[DFT-PBEsol] Cu3AsSe4 [I-42m], Sb incorporated on the As sublattice (Sb_As), 1 in 4: density of states within about 0.4 eV of the Fermi level = 0.387 states/eV per atom